compound	space group	system	method	remark	result
alpha-quartz GeO2	P3121	P on Ge's site next to Y on Ge's site, charge +1, spin 1/2, about C1 symmetry, nucleus: Ge with 4 O at 1.74 Å, 3.68 Å from the atom with the most spin	r2SCAN on HSE06 geometries	a lower, rearranged state exists	e²qQ/h of ⁷³Ge 10.6 MHz; N↑ − N↓ in the atom's Voronoi cell 0.000 electrons
gaseous Sb(NCO)3⁺	-	doublet, cation of: tris(isocyanato)antimony	ωB97X-D3(BJ)	-	Hirshfeld atomic charge of Sb 0.95 e; Hirshfeld charge on each isocyanato ligand 0.02 e; Hirshfeld ρ$_s$(Sb) 0.39; Hirshfeld spin population on each isocyanato ligand 0.20
reaction TiCpCl3* → TiCl3* + (Cp)* on Al-terminated Al3Ti(110) precovered with 2.9 CH3CH(CH2)CH3 per nm²	-	1.4 nm² of surface per periodic cell	harmonic transition-state theory on optB88-vdW//rev-vdW-DF2	the same calculation in rev-vdW-DF2 missed its lab check on clean surfaces' barriers; the barrier may be too high, as the path starts above the reactants' lowest state; the layer rearranges into a higher form than its reference, and a lower one may exist; the search may have missed a lower arrangement of the layer; may be too fast, as any rise to the separated fragments isn't counted	log10 of the reactive uptake coefficient at 300 °C, excluding site blocking by the layer -10.7
4H-silicon carbide	-	S on the Si site (SSi), 4H polytype, charge state -1, point group Cs	HSE06 at r2SCAN's lattice	-	average S–C bond length (3 bonds of the defect S, 96-site supercell, single k-point) 1.900 Å
rearranged form of fluorinated α-Al2O3(1-102), with terminal F and bridging F, after adsorbing 3.3 HF per nm²	-	removal of one surface atom as AlF3(g), simulation cell with a 1.22 nm² cross-section parallel to the surface	HSE06//r2SCAN+rVV10	not checked against measurements; a rebuilt layer, which a real surface needn't reach; an upper bound	minimum removal energy over the sites sampled, any ligands coming from the surface 2.28 eV
silicon (Si)	-	pair made of Au on a lattice site and Sn on a lattice site (AuSi–SnSi), charge +1, spin 1, about C3v symmetry, nucleus: Au with 3 Si at 2.42 Å and 1 Sn at 2.70 Å, part of the defect and with the most spin	HSE06	transition-metal guests' couplings missed their lab check; the ground state is unsure; the orbital term is left out, and may be large	isotropic part of the ¹⁹⁷Au hyperfine tensor -34.9 MHz; ¹⁹⁷Au anisotropic hyperfine coupling b (A$_∥$ = a + 2b) -10.7 MHz
the transition state for diffusion of B into the Ni/Si-terminated NiSi(010) surface	-	axes b < a < c, 1.7 B atoms/nm², between its most stable site on the surface and that up to 2.15 Å deep	rev-vdW-DF2	-	B height above the topmost atoms of the clean surface -1.04 Å; nearest-neighbor B–Ni distance 2.01 Å; nearest-neighbor B–Si distance 2.06 Å; q$_{Bader}$(B) -0.79 e
amorphous In-Ga-Zn-O (In:Ga:Zn = 3:2:1)	-	O atom (bonded to 4 In at 2.13 to 2.35 Å), quenched, defect-free, sample ID 4	r2SCAN	such values missed their lab check; a learned potential made the glass	¹⁷O quadrupolar coupling constant C_Q -1.68 MHz; η (EFG) 0.60
aluminum nitride (AlN)	-	pair made of Sc on the Al site and a vacancy on the N sublattice (ScAl–VN), net charge 0, electron spin 1/2, roughly Cs local symmetry	r2SCAN on HSE06 geometries	-	total aluminum spin population 0.43 electrons; total nitrogen spin population 0.21 electrons; total scandium spin population 0.36 electrons
rhombohedral (R3m) InGaZnO$_4$ in which 4% of the Zn is replaced by Sn ([Sn] = 4.9×10²⁰ cm⁻³)	-	crystalline, separate Ga and Zn layers, periodic dopants (q = 0), undoped r2SCAN cell, w/o SOC	TASK on r2SCAN geometries	the same calculation in HSE06 missed its lab check	m*$_{opt}$ ∥ c (undoped host, rigid bands, same n) 0.444 mₑ; optical effective mass normal to c of the undoped host at the same electron density in the rigid-band approximation 0.415 mₑ
bixbyite indium oxide	Ia-3, #206	pair made of Mo on the In site and a vacancy on the In sublattice (MoIn–VIn), In sites with 6 O ligands, mean bond length 2.19 Å, and 6 O ligands, mean bond length 2.19 Å, net spin moment 1 μB when the charge is +3 and 0 μB when it is +2	HISS	one charge is never the lowest (negative U)	generalised configuration coordinate offset ΔQ between the +3 and +2 charge states 3.47 amu^½ Å; largest shift in atomic position between the relaxed +3 and +2 charge states 0.14 Å
cubic yttrium oxide	-	pair made of Si on the Y site and Zr on the Y site (SiY–ZrY), ground-state configuration in each charge state	HSE06	the pair may not be bound; not checked against measurements	minimum eigenvalue of the elastic dipole tensor P(q = +2), electron chemical potential at the VBM (positive for a defect that expands the host) -20.1 eV; second-largest principal value of the elastic dipole tensor P$_{ij}$ at q = +2 with the Fermi level at the valence band edge (positive sign for expansion) -18.0 eV; P$_1$ in the +2 charge state for E$_F$ = E$_v$ (elastic dipole principal values ordered P$_1$ ≥ P$_2$ ≥ P$_3$, positive for dilatation of the crystal) -13.2 eV
amorphous In-Ga-Zn-O (In:Ga:Zn = 1:2:1)	-	O atom (bonded to 1 In, 1 Ga and 2 Zn; 3.35 Å from the defect) at interstitial H (charge +1; as a hydroxyl; nearest metals Ga at 2.5 Å, In at 2.7 Å, In at 3.0 Å, Zn at 3.0 Å and Ga at 3.1 Å)	r2SCAN	such values missed their lab check; a learned potential made the glass	¹⁷O quadrupolar coupling constant C_Q -0.90 MHz; η (EFG) 0.21
α-cristobalite SiO2(101) with 4.9 single silanols per nm²	-	reaction O-AlH2(NEtMe2)* + NH3 → O-AlH(NH2)(NEtMe2)* + H2 (co-reactant's ligand exchange; following O-H* + AlH3(NEtMe2) → O-AlH2(NEtMe2)* + H2; the grafted Al is bonded to one O of the surface), 1.63 nm² cell	transition-state theory on RPBE//r2SCAN+rVV10	r2SCAN+rVV10 missed its lab check on barriers; a lower path may exist	log10 reaction rate (s⁻¹ per free site, from the gas, 1 Torr, 100 °C) -5.6; log10 reaction rate (s⁻¹ per free site, from the gas, 1 Torr, 200 °C) -4.0; log10 reaction rate (s⁻¹ per free site, from the gas, 1 Torr, 300 °C) -3.0; log10 reaction rate (s⁻¹ per free site, from the gas, 1 Torr, 400 °C) -2.3; log10 surface reaction rate constant (s⁻¹, from the adsorbed state, 100 °C) 2.5; log10 surface reaction rate constant (s⁻¹, from the adsorbed state, 200 °C) 4.5
cubic dysprosium oxide	-	Sc on the Dy site (ScDy), lattice site of multiplicity 8 and Wyckoff letter a, bonded to 6 O, bond lengths averaging 2.28 Å	r2SCAN	this charge state isn't settled	scandium Bader net charge at a total defect charge of +2 2.11 e
rutile tin dioxide	-	Os on the Sn site (OsSn), total magnetic moment 1 μB for q = +3 and 0 μB for q = +2	DD-r2SCAN	a lower electronic state was found; such barriers missed their lab check, and real ones can be far lower	classical electron capture barrier at charge +3 from the configuration coordinate diagram 2.11 eV; Marcus barrier for electron capture in charge state +3 2.20 eV; ΔE$_b$ for hole capture, q = +2 (classical, from potential energy curves along the configuration coordinate) 0.01 eV; hole capture barrier from Marcus theory (initial charge state +2) 0.02 eV
reaction ScCp2Cl* → ScCp2* + Cl* on Al/Sc-terminated Al3Sc(111) precovered with 10.3 Sc per nm²	-	2.03 nm² of surface per periodic cell	rev-vdW-DF2	this method missed its lab check on clean surfaces' barriers; the program warned about an electronic state; it binds differently on the clean surface	ΔE$_{TS}$ relative to the clean surface (gas-phase reference for both) -2.01 eV
cubic osmium monosilicide (OsSi)	Pm-3m, #221	unsupported 0.21-nm-thick nanosheet with (110) faces, made, 1-atomic-layer slab, [001] transport direction, 300 K	PBEsol on rescaled r2SCAN geometries	not checked against measurements	ballistic conductance per unit width G/W 4.65 G₀/nm; specific ballistic conductance G$_b$/A 1.74 ×10¹⁵ S/m²; (G$_{bal}$/A)/(G$_{bal}$/A)_bulk 3.90; conductivity ratio σ/σ$_{bulk}$ assuming equal, constant relaxation times 2.10; G↑/(G↑ + G↓) in the ballistic limit (↑ = majority spin) 36 %
hexagonal AlCTa$_2$	P6$_3$/mmc, #194	Rh on the C site (RhC)	optB86b-vdW on r2SCAN geometries	not checked against measurements; the whole cell distorts, so it may depend on the cell's size	heat of solution of rhodium (references: bulk Rh, diamond-phase carbon) 5.69 eV
hydroxylated monoclinic HfO$_2$(-111), with 2.3 terminal OH and 2.3 bridging OH per nm²	-	reaction O-H* + SiH2Me2 → O-SiHMe2* + H2 (first ligand exchange), calculated in a cell of 1.31 square nanometers	r2SCAN+rVV10	-	slab HOMO energy vs. vacuum before reaction -7.02 eV; slab ε$_{LUMO}$ referenced to the vacuum level (before reaction) -2.18 eV
amorphous In-Ga-Zn-O (In:Ga:Zn = 10:1:1)	-	O atom (bonded to 3 In and 1 Ga; 3.73 Å from the defect) at an O vacancy (charge +2; the missing O was bonded to 4 In; nearest metals In at 2.1 Å, In at 2.4 Å, In at 2.4 Å, In at 2.7 Å and In at 3.6 Å)	r2SCAN	such values missed their lab check; a learned potential made the glass	¹⁷O quadrupolar coupling constant C_Q 3.85 MHz; η (EFG) 0.29
initially clean Rh(100) after adsorption of 0.9 F atoms per nm²	-	reaction HF(g) → F(surface) + 1/2 H2(g), simulation cell with a 1.15 nm² cross-section parallel to the surface	rev-vdW-DF2//r2SCAN+rVV10	r2SCAN+rVV10 missed its lab check	ΔE$_r$ averaged over coverage from 0 to this value -0.12 eV
tetragonal ordered Mg$_{0.5}$Zn$_{0.5}$Se	P-4m2, #115	Ag on the Mg site (AgMg), alloy with ordered site occupancies	r2SCAN+rVV10	-	number of unpaired electrons in the 0 charge state 1; number of unpaired electrons in the -1 charge state 0.0
GaMe3 adsorbed on bare monoclinic ZrO2(001)	-	coverage 0.93 per nm², intact	rev-vdW-DF2//r2SCAN+rVV10	not checked against measurements; the surface is metastable, as it has a lower form	electronic adsorption energy ΔE$_{ads}$, exothermic negative -1.21 eV